Calculated properties

1. BaNb3O6 in R32: r²SCAN magnetic moment 0.00 μB/atom
2. Cs6OSn in C2/m: r2SCAN+rVV10 magnetic moment 0.00 μB/atom
3. Al8CsRh10Te2 in I4/mmm: r²SCAN magnetic moment 0.00 μB/atom
4. Nb2O10Sr2TiTl2 in Ccc2: r²SCAN magnetic moment 0.00 μB/atom